a-Ir<sub>20</sub>Al<sub>80</sub>, prepared by the melt-quenching technique; GGA-PBEsol (remark: a learned potential made the glass); minimum Ir–Ir nearest-neighbour separation: 2.73 Å; shortest Ir–Al nearest-neighbor distance: 2.39 Å; minimum Al–Al nearest-neighbour separation: 2.45 Å
polar orthorhombic ZrO<sub>2</sub> with Ce substituting for 6.25% of the cations, (111) film, +3% biaxial strain, one Zr<sub>30</sub>Ce<sub>2</sub>O<sub>64</sub> SQS; r2SCAN+rVV10; Bader charge of Ce (average): 2.42 e; Bader charge of Zr (average): 2.69 e; Bader charge of O (average): -1.34 e
gaseous SiI(OMe), name: iodo(methoxo)silicon; binary-encounter-Bethe (BEB) theory on Hartree-Fock orbitals with an ωB97M-V threshold (remark: not checked against measurements); peak total electron-impact ionisation cross-section: 12.6 Å²; electron energy at the ionization cross section maximum: 63 eV
LaTe3 (Cmcm), r2SCAN structure, axes a < c < b; GGA-PBEsol (remark: without dispersion, so weakly bound layers or chains may lie too far apart); ρ₀λ product along a (constant mean free path approximation): 14.6 ×10⁻¹⁶ Ω m²; (ρ₀λ)_b, constant mean free path: 3280 ×10⁻¹⁶ Ω m²; ρ₀λ product along c (constant mean free path approximation): 14.6 ×10⁻¹⁶ Ω m²; ρλ product (constant mean free path, from the direction-averaged conductivity): 21.9 ×10⁻¹⁶ Ω m²
aqueous cleavage of the Si-Si bond of Si(SiH3)(PH2)(OH)-SiH3 (a cluster model of silicon with phosphorus) by OH⁻, associative pathway, 3 additional explicit waters, etchant concentration 1 mol/L; PBE0-D3(BJ)/SMD//B3LYP-D4 (remark: this method missed its lab check); ΔG of the product complex vs. separated reactants (25 °C): -85.2 kJ mol⁻¹
the reaction SiHF3* → SiF3* + H* on Mo(111); optB88-vdW//rev-vdW-DF2 (remark: not checked against measurements); ΔE<sub>rxn</sub> (species adsorbed separately): -1.74 eV
near-interface oxygen vacancy in a-Al<sub>2</sub>O<sub>3</sub>/a-In<sub>3</sub>GaZn<sub>2</sub>O<sub>8</sub>, 1.1 Å from interface 1 in a-In<sub>3</sub>GaZn<sub>2</sub>O<sub>8</sub>, coordinated by 1 Ga, 1 In and 1 Zn; HSE (remark: one site in one model; one charge is only metastable; the glass itself may hold the carrier; includes a wider rearrangement of the stack; not converged with the cell's size; this method missed its lab check; includes rebonding); vertical CTL (0 → +1) referenced to the VBM of a-In<sub>3</sub>GaZn<sub>2</sub>O<sub>8</sub>: 0.80 eV; E<sub>rel</sub> (q: 0 → +1, after the vertical transition): 2.04 eV; mass-weighted displacement ΔQ between charge states +1 and 0: 14.0 amu^½ Å
the aqueous cleavage of the Si-N bond of Si(NHSiH3)2(NH2)-NH2 (a cluster model of silicon nitride) by H3PO4, 3 further explicit waters, etchant at 1 mol/L, associative path; ωB97M-V/SMD//B3LYP-D4 (remark: this method missed its lab check; ωB97M-V's Si-N barriers are far below those from measured etch rates); Gibbs free energy barrier at 25 °C (largest rise from the reactants or any preceding minimum): 18.3 kJ mol⁻¹; lg(k/s⁻¹) per bond from Eyring theory at 25 °C and c(etchant) = 1 mol/L: 9.6; log_10 of the per-bond second-order Eyring rate constant (M⁻¹ s⁻¹) at 25 °C in the dilute limit: 9.8